First-principles data

Compound & Symmetry & Case & Theory & Remark & Magnetic moment [μB/atom] & experimental value \\
\hline
Cu2Sb-type MnAlGe & P4/nmm & -2.25% biaxial strain in the (001) plane & LDA & - & 0.58 & unstrained MnAlGe (Cu2Sb type, P4/nmm): saturation moment per atom = 0.567 μB (spontaneous moment) \\
ZrV3Se8 & R-3m & - & rev-vdW-DF2 & - & 0.23 & - \\
Ni2 Np1 Si2 & I4/mmm & biaxially strained by +1.5% in the (110) plane & PBEsol+SOC & - & 0.00 & - \\
FeAg3 & Pm-3m & - & LDA & not the ground state & 0.70 & - \\
Mn2CuGaN & P4/mmm & - & HSE & not the ground state & 1.44 & - \\
NpSn3 & P4/mmm & +1.5% biaxial strain in the (100) plane, other dimensions held & MGGAC & - & 0.00 & - \\
Mn3Fe2Ni & P3m1 & - & LDA & - & 2.10 & - \\
Eu2O3 (dieuropium trioxide) & P-3m1 & at the lattice parameters of Lu2O3 & r²SCAN & - & 2.40 & - \\
Al1 B1 Mn1 O6 Sn1 & R3 & at the lattice parameters of HgAlBSnO6 & LDA & - & 0.50 & - \\
C1 Gd2 N2 O2 & P-3m1 & - & GGA-PBEsol & - & 2.00 & - \\
Co2 Fe4 Mn1 Pt1 & I4/mmm & - & GGA-PBEsol & - & 2.20 & - \\
Sr2UCu2S5 & C2/m & +3% uniaxial strain along [001] & HSE & - & 0.20 & - \\